Simulation summary

compound, space group, case, functional, remark, result
In3BN2P2, "P3m1, #156", -, MS1, -, atomic volume 17 Å3/atom
La3TiO4Cl5, "Pnma, #62", -3% biaxial strain parallel to (100), DFT (PBEsol), -, atomic volume 18 Å3/atom
Nb3W2Mo2, R-3m, -, PET-OMat-S (machine-learned potential), -, lowest zone-center optical phonon frequency (negative if imaginary) 130.4 1/cm
Si2CGe, "Cm, #8", +1.5% biaxial strain parallel to (001), r2SCAN meta-GGA, -, D(E) averaged from about 0.4 eV below to about 0.4 eV above E_F 0.071 states/eV per atom; strain energy 5.148 meV per atom; mean biaxial stress (tension positive) 3.655 GPa
Sc4FeCo3, "P4/mmm, #123", -, DFT-LDA, -, magnetization M 0.0 μB per atom
Sc2AsTe, "R-3m, #166", +1% axial strain in the [11-20] direction, BEEF-vdW, -, atomic volume 23 Å3/atom
YCuSnS3, P21/m, -, SCAN, doubtful: it includes the strain energy of another functional's geometry, formation enthalpy -1.2 eV atom⁻¹
Lu2ZnNi2, "Immm, #71", -, r2SCAN meta-GGA, -, unit-cell edge length a 4.129 Å; unit-cell edge length b 5.264 Å; lattice constant c 7.874 Å; density ρ 10.34 g/cm3; average nearest-neighbor distance 2.562 Å; shortest Lu–neighbor distance in the first coordination shell 2.740 Å
Rb4IrS4, "C2/m, #12", keeping the Cs4IrS4 lattice, DFT (PBEsol), -, bulk modulus B 11 GPa
Ni2PtAl3, "P3m1, #156", +1% biaxial strain parallel to (10-10), EAM (force field), -, strain energy 1.441 meV per atom; mean biaxial stress (tension positive) 1.602 GPa
La2Co2SiGeP2, "P21/m, #11", ferromagnetic, HSE06 hybrid DFT, -, D(E) averaged from about 0.4 eV below to about 0.4 eV above E_F 0.266 states/eV per atom; spin polarization near E_F 31.98 %; largest local spin magnetic moment μ_spin 1.836 μ_B
LiVSe2, "R3m, #160", -, M11-L, -, m_e* 1.00 m_0